First-principles data

MACE-MPA-0 (machine-learned potential) run on Be2Al3GaO8 (beryllium aluminum gallium oxide) [No. 6], neutral missing oxygen atom (site 6 of 8), 42-atom host supercell, chemical potentials taken from the elemental phases finished: formation energy = 7.44 eV
RPBE run on In2GaAlO6 (indium gallium aluminum oxide) [No. 187], neutral aluminum antisite on the indium site, 30-atom host supercell, chemical potentials taken from the elemental phases (remark: doubtful: it includes the strain energy of another functional's geometry) finished: formation energy = -3.73 eV
SevenNet-l3i5 (machine-learned potential) run on L10 PdHg, neutral missing mercury atom, Pd-rich environment, 32 atoms per supercell finished: formation energy = 0.31 eV
PBE run on Cd1 Pb5 S5 Te1 [No. 1], neutral missing lead atom (site 3 of 5), 24-atom host supercell, chemical potentials taken from the elemental phases finished: formation energy = 2.74 eV
LDA run on C1 N1 Nb1 Ta1 [No. 160], neutral boron interstitial, 28-atom host supercell, chemical potentials taken from the elemental phases finished: formation energy = 3.71 eV
r²SCAN+D3(BJ)-ATM run on Ga8Se5S3 [P3m1], neutral S vacancy (site 1 of 3), 48-atom cell, from the pure elements finished: formation energy = 3.70 eV
r2SCAN run on InGaS2 (indium gallium sulfide), neutral missing sulfur atom (next to 3 In) in a sheet, 36-atom host supercell, chemical potentials taken from the elemental phases finished: formation energy = 2.09 eV
rSCAN run on Al3 As1 P2 [No. 156], neutral native phosphorus interstitial, 24-atom supercell under -1.2% (0001) biaxial strain ({111} of the parent cubic lattice), pure-element chemical potentials (remark: doubtful: it includes the strain energy of another functional's geometry) finished: formation energy = 3.77 eV
MS2 run on As5 Ga4 In2 Sb1 [No. 156], neutral missing arsenic atom (site 1 of 5), 36-atom host supercell, chemical potentials taken from the elemental phases (remark: doubtful: it includes the strain energy of another functional's geometry) finished: formation energy = 3.32 eV
revTPSS run on α-PbO2-type MgH2, neutral lithium interstitial, H-rich environment, 24 atoms per supercell (remark: doubtful: it includes the strain energy of another functional's geometry) finished: formation energy = 1.64 eV
PBEsol run on MgS (magnesium sulfide) [No. 186], neutral missing sulfur atom (site 2 of 2), S-rich environment, 32 atoms per supercell finished: formation energy = 4.23 eV
PBE run on Mg2CdZnO4 (magnesium cadmium zinc oxide) [No. 8], neutral missing magnesium atom (site 2 of 2), 32-atom host supercell, chemical potentials taken from the elemental phases finished: formation energy = 7.72 eV
MACE-MPA-0 (machine-learned potential) run on GaAlO3 (gallium aluminum oxide) [No. 155], neutral missing gallium atom, 40-atom host supercell, chemical potentials taken from the elemental phases finished: formation energy = 8.88 eV
SevenNet-0 (machine-learned potential) run on 1T-PtSe2, neutral native selenium interstitial, Pt-rich environment, 27 atoms per supercell (remark: doubtful: it includes the strain energy of another functional's geometry) finished: formation energy = 3.02 eV
PBE run on beta-MoGe2 [I4/mmm], neutral C interstitial, 27-atom cell, Ge-rich finished: formation energy = 3.45 eV
PBEsol run on RhCu5Al6 intermetallic [No. 47], neutral aluminum antisite on the copper site (next to 8 Al, 5 Cu and 1 Rh), 24-atom host supercell, chemical potentials taken from the elemental phases finished: formation energy = 1.25 eV
MACE-MPA-0 (machine-learned potential) run on Hf4ZrN5 (hafnium zirconium nitride) [No. 166], neutral zirconium antisite on the hafnium site (site 2 of 2), 30-atom host supercell, chemical potentials taken from the elemental phases finished: formation energy = 0.16 eV
r2SCAN run on NaYS2 [R-3m], neutral Na interstitial, 28-atom cell, from the pure elements finished: formation energy = 1.48 eV
PBEsol run on Sc2InN3 [C2/m], neutral N vacancy (site 2 of 4), 24-atom cell, from the pure elements finished: formation energy = 2.57 eV
SevenNet-l3i5 (machine-learned potential) run on Ag3 I2 Na3 O2 [No. 115], neutral missing silver atom (10-fold site), 30-atom host supercell, chemical potentials taken from the elemental phases finished: formation energy = -0.06 eV
PBE+D4 run on As5 Ga3 In3 P1 [No. 146], neutral phosphorus antisite on the indium site (site 2 of 3), 24-atom host supercell, chemical potentials taken from the elemental phases (remark: doubtful: it includes the strain energy of another functional's geometry) finished: formation energy = 1.61 eV
PET-OMat-S (machine-learned potential) run on NaLiNb2O6 [R3], neutral Li vacancy, 40-atom cell, from the pure elements finished: formation energy = 3.88 eV
PBEsol run on phenacite-type Ge3N4, neutral native nitrogen interstitial, Ge-rich environment, 28 atoms per supercell finished: formation energy = 4.86 eV
PBEsol run on SnSiO4 [P-421m], neutral O vacancy (3-fold site), 24-atom cell, from the pure elements finished: formation energy = 4.31 eV